Calculated properties

With DFT (r2SCAN), we obtain for BaCaAuZn (Amm2) a 5p-projected electron count per Ba site in the occupied bands of 6.0, an occupied Ba 5p band center relative to the Fermi level of -14.14 eV, a 5d-projected electron count per Au site in the occupied bands of 9.8, an occupied Au 5d band center relative to the Fermi level of -4.70 eV, a 3d-projected electron count per Zn site in the occupied bands of 10 and an occupied Zn 3d band center relative to the Fermi level of -7.49 eV.
With r²SCAN+rVV10, we obtain for trigonal RbSrBiCl₆ (No. 163) a 4p-projected electron count per Rb site in the occupied bands of 6.0, a centroid of the occupied Rb 4p PDOS (E_VBM = 0) of -8.52 eV, a 6s-projected electron count per Bi site in the occupied bands of 2.0, a centroid of the occupied Bi 6s PDOS (E_VBM = 0) of -8.53 eV, a 6p-projected electron count per Bi site in the occupied bands of 1.8 and a 3p-projected electron count per Cl site in the occupied bands of 5.6.
With r²SCAN+rVV10, we obtain for C8H8BF2LiN2O4 (P21/m) a 2p-projected electron count per B site in the occupied bands of 0.9, a centroid of the occupied B 2p PDOS (E_VBM = 0) of -6.81 eV, a 2p-projected electron count per C site in the occupied bands of 2.6, a centroid of the occupied C 2p PDOS (E_VBM = 0) of -4.15 eV, a 2p-projected electron count per O site in the occupied bands of 4.6 and a centroid of the occupied O 2p PDOS (E_VBM = 0) of -3.38 eV.
With r²SCAN+rVV10, we obtain for Cs3TmBi2S6 (C2/m) a 3p-projected electron count per S site in the occupied bands of 4.9 and a centroid of the occupied S 3p PDOS (E_VBM = 0) of -1.72 eV.
Calculations on monoclinic C₁₁H₁₄N₄O₉ (No. 4) with r²SCAN+rVV10 yield a 2p-projected electron count per N site in the occupied bands of 2.4 and a centroid of the occupied N 2p PDOS (E_VBM = 0) of -7.53 eV.
Calculations on LaY2Pd2AgIn3 (Amm2) with DFT (r2SCAN) yield a 5d-projected electron count per La site in the occupied bands of 2.2, an occupied La 5d band center relative to the Fermi level of -2.21 eV, a 4f-projected electron count per La site in the occupied bands of 0.2, an occupied La 4f band center relative to the Fermi level of -1.70 eV, a 4d-projected electron count per Y site in the occupied bands of 2.0 and an occupied Y 4d band center relative to the Fermi level of -2.12 eV.
With DFT (r2SCAN), we obtain for FePd15Bi4 (P4/mmm) a 3d-projected electron count per Fe site in the occupied bands of 6.3, an occupied Fe 3d band center relative to the Fermi level of -4.13 eV, a 4d-projected electron count per Pd site in the occupied bands of 9.3, an occupied Pd 4d band center relative to the Fermi level of -2.93 eV, a 6s-projected electron count per Bi site in the occupied bands of 1.7 and an occupied Bi 6s band center relative to the Fermi level of -11.52 eV.
With DFT (r2SCAN), we obtain for hexagonal Zr₃IrPdAuZn₃ (No. 174) a 4d-projected electron count per Zr site in the occupied bands of 3.2, an occupied Zr 4d band center relative to the Fermi level of -2.38 eV, a 5d-projected electron count per Ir site in the occupied bands of 8.0, an occupied Ir 5d band center relative to the Fermi level of -3.32 eV, a 4d-projected electron count per Pd site in the occupied bands of 9.3 and an occupied Pd 4d band center relative to the Fermi level of -3.71 eV.
With DFT (r2SCAN), we obtain for cubic K₂CeUO₆ (No. 225) a 6d-projected electron count per U site in the occupied bands of 1.8, a centroid of the occupied U 6d PDOS (E_VBM = 0) of -2.89 eV, a 5f-projected electron count per U site in the occupied bands of 2.5, a centroid of the occupied U 5f PDOS (E_VBM = 0) of -1.73 eV, a 2p-projected electron count per O site in the occupied bands of 4.7 and a centroid of the occupied O 2p PDOS (E_VBM = 0) of -1.74 eV.
Calculations on hexagonal LaFeNi₃Cu (No. 187) with DFT (r2SCAN) yield a 5d-projected electron count per La site in the occupied bands of 2.5, an occupied La 5d band center relative to the Fermi level of -2.99 eV, a 4f-projected electron count per La site in the occupied bands of 0.2, an occupied La 4f band center relative to the Fermi level of -2.01 eV, a 3d-projected electron count per Fe site in the occupied bands of 6.6 and an occupied Fe 3d band center relative to the Fermi level of -3.29 eV.
Calculations on Cu2NiIrO6 (P1) with r²SCAN+U yield a 2p-projected electron count per O site in the occupied bands of 5.0 and a centroid of the occupied O 2p PDOS (E_VBM = 0) of -3.80 eV.
Calculations on Na2ZnHf2Se6 (C2/m) with r²SCAN+rVV10 yield a 3d-projected electron count per Zn site in the occupied bands of 10, a centroid of the occupied Zn 3d PDOS (E_VBM = 0) of -6.46 eV, a 5d-projected electron count per Hf site in the occupied bands of 2.6, a 4p-projected electron count per Se site in the occupied bands of 4.8 and a centroid of the occupied Se 4p PDOS (E_VBM = 0) of -2.27 eV.